Compound & Symmetry & Case & Method & Calculated VBM–CBM gap [eV] \\
\hline
Cd$_{2}$BaCs$_{2}$Se$_{4}$(010) surface & C2/m & 6.7 Å film & HSE06 & 1.25 \\